First-principles data

ReCr5 intermetallic (space group Cmmm, No. 65) by mBEEF => average volume per atom 11.6 A^3/atom